Calculated properties

Formula & Symmetry & System & Method & Remark & Result \\
\hline
Sr₂FeAlO₆ (strontium iron aluminum oxide) & P4/mmm & - & r2SCAN & - & density of states within about 0.4 eV of the Fermi energy 0.270 states/eV per atom; spin polarisation near the Fermi level -35.84 %; largest atomic spin magnetic moment 2.926 μ_B \\
HfGaAl2 & I4/mmm & neutral Ga-on-Al antisite, 36-atom cell & PBEsol & - & density of states within about 0.4 eV of the Fermi energy 0.304 states/eV per atom \\
Ba2AgZn3Sn4 & P-4m2 & - & HSE06 & - & density of states within about 0.4 eV of the Fermi energy 0.282 states/eV per atom \\
intermetallic Pt₂Ni₃CuAl₆ & Amm2 & - & LDA & - & density of states within about 0.4 eV of the Fermi energy 0.318 states/eV per atom \\
AgS2 & Fmmm & Cu substituting for Ag, 1 in 10 & rVV10 & - & density of states within about 0.4 eV of the Fermi energy 0.197 states/eV per atom \\
intermetallic ScRh₄Ga₃ & R3̄m & neutral scandium vacancy defect, 32-site supercell & r²SCAN+SOC & - & density of states within about 0.4 eV of the Fermi energy 0.214 states/eV per atom \\
Sc2Pt5Zn & Pbam & - & PBEsol & - & density of states within about 0.4 eV of the Fermi energy 0.155 states/eV per atom; Voigt–Reuss–Hill shear modulus 95.13 GPa; aggregate Young's modulus Y (VRH) 246.9 GPa; νH 0.298; vL (polycrystal) 4.646 km s⁻¹; isotropic aggregate VS 2.493 km s⁻¹ \\
WTiC₂ (tungsten titanium carbide) & Pmm2 & neutral tungsten vacancy defect, 32-site supercell & BEEF-vdW & - & density of states within about 0.4 eV of the Fermi energy 0.632 states/eV per atom \\
intermetallic W₂Ru₅Ir & I4/mmm & iridium-site platinum, sublattice concentration 1/4 & SCAN+rVV10 & - & density of states within about 0.4 eV of the Fermi energy 0.714 states/eV per atom \\
intermetallic MgCu₄In & F4̄3m & - & r2SCAN & - & density of states within about 0.4 eV of the Fermi energy 0.382 states/eV per atom \\
intermetallic MgRh₂Zn & P4/mmm & neutral rhodium-on-magnesium antisite defect, 32-site supercell & r²SCAN+SOC & - & density of states within about 0.4 eV of the Fermi energy 0.729 states/eV per atom \\
intermetallic La₂Ir₃CuAl₄ & C222 & aluminum-site zinc (site 2 of 3), sublattice concentration 1/12 & HSE06 & - & density of states within about 0.4 eV of the Fermi energy 0.536 states/eV per atom \\
Ag7Cu2 & C2/m & neutral Cu-on-Ag antisite (site 2 of 4), 36-atom cell & BEEF-vdW & - & density of states within about 0.4 eV of the Fermi energy 0.278 states/eV per atom \\
SrIrCoSi₂ (strontium iridium cobalt silicide) & I4̄m2 & cobalt-site rhodium, sublattice concentration 1/5 & LDA & - & density of states within about 0.4 eV of the Fermi energy 0.426 states/eV per atom \\
MoTa₂Ge₂Si₄ & C2 & neutral silicon vacancy defect (next to 3 Mo, 5 Si and 2 Ta), 27-site supercell & r2SCAN & - & density of states within about 0.4 eV of the Fermi energy 0.320 states/eV per atom \\
intermetallic Rh₃NiAl₆ & P3m1 & neutral rhodium vacancy defect (site 2 of 3), 30-site supercell & AM05 & - & density of states within about 0.4 eV of the Fermi energy 0.450 states/eV per atom \\
Ti3Fe8Pt & P3m1 & neutral Ti-on-Fe antisite (site 3 of 4), 36-atom cell & r2SCAN & doubtful & density of states within about 0.4 eV of the Fermi energy 0.773 states/eV per atom; spin polarisation near the Fermi level -28.92 %; M_tot per cell 44.72 μ_B; largest atomic spin magnetic moment 2.648 μ_B \\
B11 AuTi & - & titanium-site sodium, Na doping level: 5% & HSE06 & - & density of states within about 0.4 eV of the Fermi energy 0.466 states/eV per atom \\
CoNiAs (cobalt nickel arsenide) & P6̄2m & neutral cobalt vacancy defect, 27-site supercell & r2SCAN & - & density of states within about 0.4 eV of the Fermi energy 0.635 states/eV per atom \\
Y4AsSe3 & I4/mmm & - & HSE06 & - & density of states within about 0.4 eV of the Fermi energy 0.345 states/eV per atom \\
TiPo (112̄0) & P6₃/mmc & 9.3 Å slab & r2SCAN & - & density of states within about 0.4 eV of the Fermi energy 1.152 states/eV per atom \\
NaTi5Se8 & C2/m & neutral Se vacancy (site 4 of 4), 28-atom cell & HSE06 & - & density of states within about 0.4 eV of the Fermi energy 0.436 states/eV per atom \\
intermetallic Pt₁₂NbAl₁₇ & P3̄1m & - & PBEsol & - & density of states within about 0.4 eV of the Fermi energy 0.271 states/eV per atom \\
Co₆HfGe₄ (cobalt hafnium germanide) & P6̄m2 & - & AM05 & - & density of states within about 0.4 eV of the Fermi energy 0.806 states/eV per atom \\